Q: What does r²SCAN+SOC give for a Rb-for-K substitution (next to 4 K, 3 Mg and 4 Sn) in K4MgCdSn2 in P-6m2 (substituted fraction x = 1/16) (remark: doubtful: it includes the strain energy of another functional's geometry)?
A: The substitution energy is 0.12 eV.

Q: What does MS0 give for Cd substituting for Y (site 1 of 3) in monoclinic Y2O3 in C2/m (1 in 18) (remark: doubtful: it includes the strain energy of another functional's geometry)?
A: The substitution energy is 8.41 eV.

Q: What does PBEsol give for Sn_Sb in CNb2Sb in R-3m, No. 166 (substitution level 1/13) (remark: doubtful)?
A: The substitution energy is 0.02 eV.

Task: estimate the r2SCAN result for Hf_Zr in FeRuScZr in F-43m, No. 216 (substitution level 1/8).
Answer: substitution energy -0.18 eV

Q: What does LDA give for In_Ga in Ga2MgN4Si in I-42m, No. 121 (substitution level 1/10) (remark: doubtful: it includes the strain energy of another functional's geometry)?
A: The substitution energy is 1.47 eV.

Task: estimate the r2SCAN result for Sc substituting for In (site 1 of 2) in InAlN2 in Pmm2 (1 in 12).
Answer: substitution energy -3.76 eV

Q: What does r²SCAN+SOC give for Hf_Zr (8-fold site) in Ga3Zr5 in P6_3/mcm, No. 193 (substitution level 1/20) (remark: doubtful: it includes the strain energy of another functional's geometry)?
A: The substitution energy is 0.08 eV.

Q: What does mBEEF give for Ag_Hf in HfGeO4 (hafnium germanate) in C2/c, No. 15 (substitution level 1/4) (remark: doubtful: it includes the strain energy of another functional's geometry)?
A: The substitution energy is 13.97 eV.

Q: What does HSE06 give for Al_Ge (next to 2 Ge and 6 Sc) in ScGe2 (scandium digermanide) in Cmcm, No. 63 (substitution level 1/36)?
A: The substitution energy is 0.47 eV.

Q: What does optPBE-vdW give for Te_V in α-vanadium(V) oxide (substitution level 1/8)?
A: The substitution energy is 6.44 eV.

Task: estimate the PET-OMat-S (machine-learned potential) result for Ni_Mn in MnPt3Si4Y2 in P-4m2, No. 115 (substitution level 1/4).
Answer: substitution energy -0.56 eV

Q: What does HSE06 give for C_N (site 2 of 5) in AlN (aluminum nitride) in R3m, No. 160 (substitution level 1/35)?
A: The substitution energy is 5.06 eV.